Computed values

Formula & Theory & Remark & Ge-for-Mo substitution energy vs. solid germanium and molybdenum [eV] & E$_{seg}$ (vs. equivalent site 4.6 Å deep, negative when this site is preferred) [eV] \\
\hline
Ge_Mo defect 1.4 Å below the Mo(100) surface & RPBE on rescaled rev-vdW-DF2 geometries & the same calculation in rev-vdW-DF2 missed its lab check on pure metals; run without spin, though it may be magnetic & 0.46 & -0.01 \\